Simulation summary

AgAuMgZr [F-43m]
functional: optB86b-vdW
density of states N(E) averaged over approximately E_F ± 0.2 eV: 0.466 states/eV per atom
average electron speed at the Fermi level: 4.846 10⁵ m/s

zinc blende GeSi, uniaxial strain ∥ [001]: +2.4%
functional: DD-RSH-CAM
theoretical smallest valence-to-conduction band gap at the same k-point: 2.171 eV

LaIr3Zn2 [P6/mmm]
functional: r²SCAN
ρ × λ parallel to the c axis: 7.977 10⁻¹⁶ Ω m²

In2La5N2Sc [I4/mmm]
functional: r2SCAN+SOC
formation enthalpy: -1.04 eV/atom

AuPSr2 [Fm-3m]
functional: mTASK
theoretical smallest valence-to-conduction band gap at the same k-point: 1.827 eV

AlRuZr [P-62m]
functional: GGA-PBEsol
wavenumber of the lowest-lying optical phonon at the Brillouin zone centre (negative if imaginary): 120.4 cm^-1
phonon contribution to the basal-plane electrical resistivity at 300 K: 78.51 uOhm cm
phonon-limited resistivity along the c axis at 300 K: 38.73 uOhm cm
e-ph coupling constant: 0.611
electronic mean free path at T = 300 K: 3.106 nm

CaLaRuCu [Amm2]
functional: r²SCAN
ρ_calc: 6.122 g/cm³
mean NN distance: 2.748 Å
a: 4.019 Å
b-axis length: 4.070 Å
unit-cell edge length c: 11.39 Å
average distance from the Ru site to its 2 nearest neighbors: 2.517 Å

In2Al2PSb3 [Pmm2]
functional: LDA
formation enthalpy: -0.18 eV/atom

AuCuIn4 [P4/mmm], +0.5% biaxial strain parallel to (110)
functional: PET-MAD-S 1.6 (machine-learned potential)
average volume per atom: 22.4 A^3/atom

MgZnO2 [P4/nmm], -1.5% uniaxial strain along [100]
functional: rigid-ion Morse (force field)
average volume per atom: 9.2 A^3/atom

F8InPd2 [C2/m], uniaxial strain ∥ [010]: -1%
functional: GGA-PBEsol
remark: without LO-TO splitting
highest-frequency Γ mode without LO–TO splitting: 587 cm^-1

SSc2Se [R-3m]
functional: PET-OMat-S (machine-learned potential)
average volume per atom: 19.2 A^3/atom

Cr2MoRh9 [P-3m1]
functional: GGA-PBEsol
wavenumber of the lowest-lying optical phonon at the Brillouin zone centre (negative if imaginary): 116.1 cm^-1

VRuGa [I4mm]
functional: GGA-PBEsol
product of resistivity and electron mean free path, averaged over directions: 15.87 10⁻¹⁶ Ω m²
product of resistivity and electron mean free path in the ab plane: 14.23 10⁻¹⁶ Ω m²
ρ × λ parallel to the c axis: 20.63 10⁻¹⁶ Ω m²
polycrystalline Poisson's ratio ν (Hill average): 0.303
v_L (polycrystal): 6.109 km/s
polycrystalline transverse sound velocity: 3.248 km/s

AlGaO12Sc2W2 [P-3]
functional: r²SCAN
ε_s: 30.9

Ag2Cl6MgSn [R3]
functional: r²SCAN
ρ_calc: 3.851 g/cm³
mean NN distance: 2.576 Å
a: 6.818 Å
unit-cell edge length c: 18.36 Å
average distance from the Mg site to its 6 nearest neighbors: 2.525 Å